Calculations on a vertically stacked bilayer of ZrSSe over GaSe (ZrSSe ordered S-Zr-Se from below) in AbbA BaC stacking (stacking listed bottom to top, anions in uppercase, layers strained to a common in-plane lattice constant) with rev-vdW-DF2 with spin-orbit coupling (remark: not checked against measurements) yield a computed energy band gap of 0.62 eV.
With DFT-LDA, we obtain for BaTiO<sub>3</sub> (perovskite, 8 f.u. cell, 4 La in place of Ba, 4 Al in place of Ti) (one SQS realization, σ = 0, space group Cc) (remark: not checked against measurements) a computed energy band gap of 2.23 eV.
With HSE06 on r2SCAN+rVV10 geometries, we obtain for monoclinic HfO<sub>2</sub> (P21/c) alloyed with Y and Ta at 6.25% and 6.25% of the metal sites, respectively (film constrained in plane to the (001) net of the polar phase, biaxially strained by +2%, own lowest-energy orientation, alloy modeled by one Hf<sub>28</sub>Y<sub>2</sub>Ta<sub>2</sub>O<sub>64</sub> SQS) (remark: not checked against measurements) a computed energy band gap (counting any defect levels) of 5.20 eV.
Calculations on Y-substituted m-phase HfO<sub>2</sub> (P21/c) with an Y cation fraction of 12.5% and a compensating O-vacancy fraction of 3.12% (film constrained in plane to the (001) net of the polar phase, biaxially strained by -2%, own lowest-energy orientation, alloy modeled by one Hf<sub>28</sub>Y<sub>4</sub>O<sub>62</sub> SQS) with HSE06 on r2SCAN+rVV10 geometries (remark: not checked against measurements) yield a computed energy band gap (counting any defect levels) of 5.36 eV.
Calculations on rock salt ZnO with Na on 4.17% of the cation sites and compensating vacancies on 2.08% of the O sites (stress-free, one quasi-random Zn46Na2O47 cell) with HSE06 on r2SCAN+rVV10 geometries (remark: this method missed its lab check) yield a computed energy band gap (counting any defect levels) of 2.41 eV.
Calculations on Al,Cl-codoped t-Hf<sub>0.5</sub>Zr<sub>0.5</sub>O<sub>2</sub> (P42/nmc) with 6.25% Al on the cation sublattice and 3.12% Cl on the anion sublattice (cell and ions relaxed to zero stress, single Hf<sub>15</sub>Zr<sub>15</sub>Al<sub>2</sub>O<sub>62</sub>Cl<sub>2</sub> SQS cell) with HSE06 hybrid DFT (remark: not checked against measurements; the tetragonal cell is distorted, and is tetragonal only on average) yield a computed energy band gap (counting any defect levels) of 5.79 eV.
With optB86b-vdW, we obtain for an antiparallel bilayer of MgBr2 on SnSe2 in AbC BaC stacking (sites lettered from the bottom, anions in capitals, strained to a common lattice) (remark: not checked against measurements) a computed energy band gap of 0.70 eV.
With r2SCAN+rVV10, we obtain for La,H-codoped monoclinic Hf<sub>0.5</sub>Zr<sub>0.5</sub>O<sub>2</sub> (P21/c) with La on 3.12% of cation sites and H on 1.56% of anion sites (cell and ions relaxed to zero stress, single Zr<sub>16</sub>Hf<sub>15</sub>LaO<sub>63</sub>H SQS cell) (remark: not checked against measurements) a computed energy band gap (counting any defect levels) of 4.28 eV.
Calculations on t-ZrO<sub>2</sub>:Ga (P42/nmc) with 6.25% Ga on the cation sublattice and 1.56% charge-compensating V_O on the O sublattice (film constrained in plane to the (111) net of the polar phase, biaxially strained by +2%, own lowest-energy orientation, alloy modeled by one Zr<sub>30</sub>Ga<sub>2</sub>O<sub>63</sub> SQS) with DFT (PBEsol) (remark: not checked against measurements; the tetragonal cell is distorted, and is tetragonal only on average) yield a computed energy band gap (counting any defect levels) of 3.89 eV.
With DD-PBE0 on r2SCAN+rVV10 geometries, we obtain for BaTiO<sub>3</sub> (perovskite, 8 f.u. cell, 4 La in place of Ba, 4 Ga in place of Ti) (one SQS realization, σ = 0, space group Cc) (remark: not checked against measurements) a computed energy band gap of 4.09 eV.
With HSE06 on r2SCAN+rVV10 geometries, we obtain for wz-AlN:Mg,Zr with 16.7% Mg and 16.7% Zr as percentages of all cation sites ((0001) film, -1% biaxial strain, Al<sub>32</sub>Mg<sub>8</sub>Zr<sub>8</sub>N<sub>48</sub> SQS cell, homogeneous polarization switching via the h-BN-like structure) a computed energy band gap (at the transition state) of 1.69 eV.
Calculations on GaN in the NaCl (B1) structure containing 12.5% zinc and 12.5% tin on the metal sites (cell and ions relaxed to zero stress, single Ga<sub>36</sub>Zn<sub>6</sub>Sn<sub>6</sub>N<sub>48</sub> SQS cell) with DFT (PBEsol) (remark: the same calculation in HSE06 missed its lab check) yield a computed energy band gap (counting any defect levels) of 0.33 eV.
Calculations on B3-type ZnO:Sc with cation-site occupancies of 8.33% Sc and 4.17% compensating vacancies (cell and ions relaxed to zero stress, single Zn<sub>42</sub>Sc<sub>4</sub>O<sub>48</sub> SQS cell) with r2SCAN meta-GGA (remark: the same calculation in HSE06 missed its lab check) yield a computed energy band gap (counting any defect levels) of 1.47 eV.
With DFT-LDA, we obtain for Mg- and W-codoped o-Hf<sub>0.5</sub>Zr<sub>0.5</sub>O<sub>2</sub> (Pca2₁), Mg at 6.25% and W at 6.25% of the cation sublattice (cell and ions relaxed to zero stress, single Hf<sub>14</sub>Zr<sub>14</sub>Mg<sub>2</sub>W<sub>2</sub>O<sub>64</sub> SQS cell) (remark: not checked against measurements) a computed energy band gap (counting any defect levels) of 2.53 eV.
With r2SCAN+rVV10, we obtain for ZnO with 25% cation-site Ca doping in the layered-hexagonal (h-BN-type) phase, layers held planar (on a wurtzite-phase (0001) template at +3% epitaxial strain, single quasirandom Zn<sub>36</sub>Ca<sub>12</sub>O<sub>48</sub> supercell) (remark: the same calculation in HSE06 missed its lab check) a computed energy band gap (counting any defect levels) of 2.01 eV.
Calculations on Al- and W-codoped o-HfO<sub>2</sub> (Pca2₁), Al at 6.25% and W at 3.12% of the cation sublattice (cell and ions relaxed to zero stress, single Hf<sub>29</sub>Al<sub>2</sub>WO<sub>64</sub> SQS cell) with HSE06 hybrid DFT (remark: not checked against measurements) yield a computed energy band gap (counting any defect levels) of 4.21 eV.
Calculations on a ZrSSe (S-Zr-Se from the bottom) on SnSe<sub>2</sub> bilayer in AbC BcA stacking (stacking listed bottom to top, anions in uppercase, layers strained to a common in-plane lattice constant) with optB86b-vdW (remark: not checked against measurements) yield a computed energy band gap of 0.48 eV.
Calculations on t-Hf<sub>0.5</sub>Zr<sub>0.5</sub>O<sub>2</sub>:Gd (P42/nmc) with 12.5% Gd on the cation sublattice and 3.12% charge-compensating V_O on the O sublattice (film constrained in plane to the (001) net of the polar phase, biaxially strained by 0%, own lowest-energy orientation, alloy modeled by one Hf<sub>14</sub>Zr<sub>14</sub>Gd<sub>4</sub>O<sub>62</sub> SQS) with HSE06 on r2SCAN+rVV10 geometries (remark: not checked against measurements; the tetragonal cell is distorted, and is tetragonal only on average; 4f levels left out) yield a computed energy band gap (counting any defect levels) of 5.46 eV.
With r2SCAN+rVV10, we obtain for a ZrSSe (Se-Zr-S from the bottom) on SnS<sub>2</sub> bilayer in AbC BcA stacking (stacking listed bottom to top, anions in uppercase, layers strained to a common in-plane lattice constant) (remark: not checked against measurements) a computed energy band gap of 0.85 eV.
With HSE06 on r2SCAN+rVV10 geometries, we obtain for Al<sub>0.67</sub>Sc<sub>0.33</sub>N, layered hexagonal, buckling suppressed by constraint, cation-site dopants Zn (8.33%) and Ti (8.33%) (cell and ions relaxed to zero stress, single Al<sub>24</sub>Sc<sub>16</sub>Ti<sub>4</sub>Zn<sub>4</sub>N<sub>48</sub> SQS cell) (remark: this method missed its lab check) a computed energy band gap (counting any defect levels) of 1.79 eV.
Calculations on BaTiO<sub>3</sub> (perovskite, 8 f.u. cell, 1 Ca in place of Ba, 1 Hf in place of Ti) (one SQS supercell relaxed to zero stress, R3m symmetry) with HSE06 on r2SCAN+rVV10 geometries (remark: not checked against measurements) yield a computed energy band gap of 3.97 eV.
With DFT (PBEsol), we obtain for polar orthorhombic (Pca21) Hf0.5Zr0.5O2 with Ge on 3.12% of the cation sites and Ce on 3.12% of the cation sites (stress-free, one quasi-random Hf15Zr15GeCeO64 cell) (remark: not checked against measurements) a computed energy band gap (counting any defect levels) of 2.09 eV.
With HSE06 on r2SCAN+rVV10 geometries, we obtain for Al-doped ferroelectric orthorhombic ZrO<sub>2</sub> (Pca2_1) with 12.5% of the cations substituted, the dopants clustered on neighboring sites and charge-compensating vacancies on 3.12% of the O sites (stress-free Zr<sub>28</sub>Al<sub>4</sub>O<sub>62</sub> supercell, lowest-barrier unconstrained polarization reversal pathway found in 32 f.u.) a computed energy band gap (at the transition state) of 4.90 eV.
With DFT (PBEsol), we obtain for Zn-substituted perovskite SrZrO<sub>3</sub> (1 Zn on Sr sites per 8 formula units) (relaxed to zero stress, space group Pm) (remark: not checked against measurements) a computed energy band gap of 3.76 eV.
Calculations on tetragonal (P42/nmc) HfO2 with Y on 6.25% of the cation sites and H on 3.12% of the anion sites (stress-free, one quasi-random Hf30Y2O62H2 cell) with HSE06 on r2SCAN+rVV10 geometries (remark: not checked against measurements) yield a computed energy band gap (counting any defect levels) of 5.91 eV.
Calculations on antipolar orthorhombic Hf<sub>0.5</sub>Zr<sub>0.5</sub>O<sub>2</sub> (space group Pbca) in which lanthanum and cerium substitute for 6.25% and 3.12% of the cations, respectively, and 1.56% of the oxygen sites are left empty to compensate (cell and ions relaxed to zero stress, single Zr<sub>15</sub>Hf<sub>14</sub>La<sub>2</sub>CeO<sub>63</sub> SQS cell) with HSE06 on r2SCAN+rVV10 geometries (remark: not checked against measurements) yield a computed energy band gap (counting any defect levels) of 4.01 eV.
Calculations on antipolar orthorhombic (Pbca) ZrO2 with Mg on 6.25% of the cation sites and W on 6.25% of the cation sites (stress-free, one quasi-random Zr28Mg2W2O64 cell) with DFT-LDA (remark: not checked against measurements) yield a computed energy band gap (counting any defect levels) of 2.61 eV.
Calculations on tetragonal (P42/nmc) Hf0.5Zr0.5O2 with Sn on 6.25% of the cation sites (clamped to the polar phase's (111) plane at -2% biaxial strain, in its own lowest orientation, one quasi-random Hf15Zr15Sn2O64 cell) with DFT (PBEsol) (remark: not checked against measurements; the tetragonal cell is distorted, and is tetragonal only on average) yield a computed energy band gap (counting any defect levels) of 3.81 eV.
Calculations on GaN with 25% cation-site Nd doping in the layered-hexagonal (h-BN-type) phase, layers held planar (cell and ions relaxed to zero stress, single Ga<sub>36</sub>Nd<sub>12</sub>N<sub>48</sub> SQS cell) with r2SCAN meta-GGA (remark: the same calculation in HSE06 missed its lab check; 4f levels left out) yield a computed energy band gap (counting any defect levels) of 1.16 eV.
With HSE06 on r2SCAN+rVV10 geometries, we obtain for ZrO<sub>2</sub> (Pca2₁) ((101) film at +2% in-plane biaxial strain, single-domain switching, polar and nonpolar (spacer) layers trading places) a computed energy band gap (at the transition state) of 5.66 eV.
Calculations on Er-substituted Pbca Hf<sub>0.5</sub>Zr<sub>0.5</sub>O<sub>2</sub> (antipolar orthorhombic), Er/(all cations) = 6.25%, compensating O vacancy site fraction = 1.56% (film constrained in plane to the (111) net of the polar phase, biaxially strained by -2%, own lowest-energy orientation, alloy modeled by one Hf<sub>15</sub>Zr<sub>15</sub>Er<sub>2</sub>O<sub>63</sub> SQS) with DFT (PBEsol) (remark: not checked against measurements; 4f levels left out) yield a computed energy band gap (counting any defect levels) of 3.40 eV.
With HSE06 on r2SCAN+rVV10 geometries, we obtain for PtSSe/SnS<sub>2</sub> heterobilayer (top/bottom) in AbC/BaC stacking, upper layer S-Pt-Se bottom to top (stacking listed bottom to top, anions in uppercase, layers strained to a common in-plane lattice constant) (remark: not checked against measurements) a computed energy band gap of 1.66 eV.